{"formula": "Ca2Mg3Pt2", "sg": "#12", "xc": "DFT-r2SCAN", "mean Bader basin volume (Ca) [Å³]": 15.1, "mean Bader basin volume (Mg) [Å³]": 11.4, "mean Bader basin volume (Pt) [Å³]": 45.6}
{"formula": "LaAmO4", "sg": "#166", "xc": "DFT-r2SCAN", "mean Bader basin volume (La) [Å³]": 17.6, "mean Bader basin volume (Am) [Å³]": 14.4, "mean Bader basin volume (O) [Å³]": 12.9}
{"formula": "C34H30N4S2", "sg": "#2", "xc": "r2SCAN+rVV10", "mean Bader basin volume (C) [Å³]": 9.5, "mean Bader basin volume (H) [Å³]": 6.7, "mean Bader basin volume (N) [Å³]": 21.9, "mean Bader basin volume (S) [Å³]": 23.5}
{"formula": "K3IrBr6", "sg": "#14", "xc": "r2SCAN+rVV10", "mean Bader basin volume (K) [Å³]": 21.6, "mean Bader basin volume (Ir) [Å³]": 16.5, "mean Bader basin volume (Br) [Å³]": 38.4}
{"formula": "NaRhF5", "sg": "#15", "xc": "DFT-r2SCAN", "mean Bader basin volume (Na) [Å³]": 8.2, "mean Bader basin volume (Rh) [Å³]": 10.8, "mean Bader basin volume (F) [Å³]": 16.0}
{"formula": "Er2(SO4)3", "sg": "#60", "xc": "DFT-r2SCAN", "mean Bader basin volume (Er) [Å³]": 12.9, "mean Bader basin volume (S) [Å³]": 3.4, "mean Bader basin volume (O) [Å³]": 17.5}
{"formula": "LaHfRh2", "sg": "#63", "xc": "DFT-r2SCAN", "mean Bader basin volume (La) [Å³]": 22.4, "mean Bader basin volume (Hf) [Å³]": 13.3, "mean Bader basin volume (Rh) [Å³]": 23.3}
{"formula": "Mn8O21", "sg": "#2", "xc": "r2SCAN+U", "mean Bader basin volume (Mn) [Å³]": 7.5, "mean Bader basin volume (O) [Å³]": 15.2}
{"formula": "TaVAl", "sg": "#38", "xc": "DFT-r2SCAN", "mean Bader basin volume (Ta) [Å³]": 18.5, "mean Bader basin volume (V) [Å³]": 13.4, "mean Bader basin volume (Al) [Å³]": 13.7}
{"formula": "Cs2KAu3As2", "sg": "R-3m", "xc": "r2SCAN+rVV10", "mean Bader basin volume (Cs) [Å³]": 36.0, "mean Bader basin volume (K) [Å³]": 26.2, "mean Bader basin volume (Au) [Å³]": 29.3, "mean Bader basin volume (As) [Å³]": 33.2}
{"formula": "La2Ni2Zn", "sg": "#71", "xc": "DFT-r2SCAN", "mean Bader basin volume (La) [Å³]": 22.9, "mean Bader basin volume (Ni) [Å³]": 18.5, "mean Bader basin volume (Zn) [Å³]": 18.9}
{"formula": "CrFe2Zn", "sg": "#65", "xc": "DFT-r2SCAN", "mean Bader basin volume (Cr) [Å³]": 11.2, "mean Bader basin volume (Fe) [Å³]": 12.1, "mean Bader basin volume (Zn) [Å³]": 12.5}
{"formula": "Hf4NiRu3", "sg": "#47", "xc": "DFT-r2SCAN", "mean Bader basin volume (Hf) [Å³]": 13.2, "mean Bader basin volume (Ni) [Å³]": 16.9, "mean Bader basin volume (Ru) [Å³]": 21.2}
{"formula": "LiCuU2O2Se2", "sg": "#115", "xc": "DFT-r2SCAN", "mean Bader basin volume (Li) [Å³]": 3.3, "mean Bader basin volume (Cu) [Å³]": 15.1, "mean Bader basin volume (U) [Å³]": 19.9, "mean Bader basin volume (O) [Å³]": 12.0, "mean Bader basin volume (Se) [Å³]": 28.2}
{"formula": "CsLiPbCl4", "sg": "#11", "xc": "r2SCAN+rVV10", "mean Bader basin volume (Cs) [Å³]": 38.4, "mean Bader basin volume (Li) [Å³]": 3.3, "mean Bader basin volume (Pb) [Å³]": 23.6, "mean Bader basin volume (Cl) [Å³]": 32.9}
{"formula": "Co2Si3", "sg": "#164", "xc": "DFT-r2SCAN", "mean Bader basin volume (Co) [Å³]": 11.9, "mean Bader basin volume (Si) [Å³]": 11.3}
{"formula": "Rh3InSnS2", "sg": "R-3m", "xc": "DFT-r2SCAN", "mean Bader basin volume (Rh) [Å³]": 16.5, "mean Bader basin volume (In) [Å³]": 17.7, "mean Bader basin volume (Sn) [Å³]": 18.6, "mean Bader basin volume (S) [Å³]": 19.3}
{"formula": "MnRuPdGa", "sg": "#216", "xc": "DFT-r2SCAN", "mean Bader basin volume (Mn) [Å³]": 10.3, "mean Bader basin volume (Ru) [Å³]": 17.2, "mean Bader basin volume (Pd) [Å³]": 16.5, "mean Bader basin volume (Ga) [Å³]": 11.8}
{"formula": "YNbRh2Bi2", "sg": "#31", "xc": "DFT-r2SCAN", "mean Bader basin volume (Y) [Å³]": 15.8, "mean Bader basin volume (Nb) [Å³]": 16.5, "mean Bader basin volume (Rh) [Å³]": 22.4, "mean Bader basin volume (Bi) [Å³]": 28.5}
{"formula": "BiMgAuTe3", "sg": "#11", "xc": "r2SCAN+rVV10", "mean Bader basin volume (Bi) [Å³]": 26.9, "mean Bader basin volume (Mg) [Å³]": 7.0, "mean Bader basin volume (Au) [Å³]": 23.5, "mean Bader basin volume (Te) [Å³]": 39.6}
{"formula": "Li3BaReN3", "sg": "R-3", "xc": "DFT-r2SCAN", "mean Bader basin volume (Li) [Å³]": 3.2, "mean Bader basin volume (Ba) [Å³]": 23.0, "mean Bader basin volume (Re) [Å³]": 16.5, "mean Bader basin volume (N) [Å³]": 17.9}
{"formula": "Ta2Nb5Au", "sg": "#139", "xc": "DFT-r2SCAN", "mean Bader basin volume (Ta) [Å³]": 18.4, "mean Bader basin volume (Nb) [Å³]": 16.6, "mean Bader basin volume (Au) [Å³]": 22.2}
{"formula": "ZrNiRhAu", "sg": "#47", "xc": "DFT-r2SCAN", "mean Bader basin volume (Zr) [Å³]": 12.2, "mean Bader basin volume (Ni) [Å³]": 12.8, "mean Bader basin volume (Rh) [Å³]": 17.1, "mean Bader basin volume (Au) [Å³]": 19.2}
{"formula": "Rb2SeBr2Cl4", "sg": "I4/mmm", "xc": "r2SCAN+rVV10", "mean Bader basin volume (Rb) [Å³]": 27.5, "mean Bader basin volume (Se) [Å³]": 14.0, "mean Bader basin volume (Br) [Å³]": 34.5, "mean Bader basin volume (Cl) [Å³]": 30.2}